formula; symmetry; system; theory; remark; result
ZnIr3Y2; R-3m, No. 166; Vac_Ir× defect, supercell of 24 atoms; r2SCAN-L; -; near-Fermi-level density of states (DOS, window half-width ≈ 0.4 eV) 0.658 states/eV per atom
L12 Ni3Pt; -; -; WC; -; "near-Fermi-level density of states (DOS, window half-width ≈ 0.2 eV) 1.573 states/eV per atom; average Fermi velocity 2.625 10⁵ m/s; near-EF spin polarization -66.12 %; largest local spin magnetic moment μ_spin 0.711 Bohr magnetons"
Rh3Mn2Ge; P-3m1, No. 164; -; r²SCAN; -; heat of formation -0.6 eV/atom
LaCmCl6; P-6, No. 174; -; HSE; -; V/N 26 Å³/atom
In4GaAs5; I-4m2; -; r2SCAN+D3(BJ)-ATM; doubtful: it includes the strain energy of another functional's geometry; heat of formation -0.4 eV/atom
SnSrF6; Fm-3m, No. 225; (001) surface plane, 17.5 Å thick; SCAN+rVV10; doubtful: it includes the strain energy of another functional's geometry; γ_surf 0.3 J/m^2
TiHf5N5; C2/m, No. 12; (100) surface plane, 14.1 Å thick; r2SCAN+SOC; -; near-Fermi-level density of states (DOS, window half-width ≈ 0.2 eV) 0.414 states/eV per atom
MoNbS3Se; Cm, No. 8; two-dimensional crystal, thickness 1 layer; r2SCAN+D3(BJ); -; VBM depth below vacuum 6.0 eV
PbMg4Ba4Ge3; I4mm, No. 107; -; HSE; -; heat of formation -0.6 eV/atom
Ru5Nb2Ta; Pbam, No. 55; Zr_Ta defect, substituted fraction x = 1/4; r²SCAN; -; ΔE_sub 0.2 eV
Sc4Ba3O9; R-3m, No. 166; Ti_Sc defect (site 2 of 2), substituted fraction x = 1/12; HSE; -; "theoretical width of the largest electronic gap close to EF 2.921 eV; theoretical occupied-unoccupied gap 1.980 eV; total magnetic moment per cell 1 Bohr magnetons; largest local spin magnetic moment μ_spin 0.707 Bohr magnetons"
Sn4Ge4S3Se5; Pm, No. 6; Te_S defect (site 2 of 3), substituted fraction x = 1/6; r2SCAN+rVV10; -; "unit cell dimension a 9.060 angstrom; lattice constant b 3.939 angstrom; lattice parameter c 11.20 angstrom; average nearest-neighbor distance at the 3-coordinate dopant site 2.822 angstrom; relative change in mean atomic volume 2.098 %"